interstitial H near the interface of SiO2 on the polar faces of 4H-SiC (0.6 Å into the amorphous SiO2 from interface 1, the Si face, (0001), of 4H-SiC against SiO2, bonded to 1 Si at charge +1, bonded to 1 Si at charge -1) was studied in r²SCAN (remark: one site in one model; the same calculation in HSE06 missed its lab check), where its transition level above valence band of 4H-SiC (+1/0) equals 0.85 eV and its transition level above valence band of 4H-SiC (0/-1) equals 1.87 eV.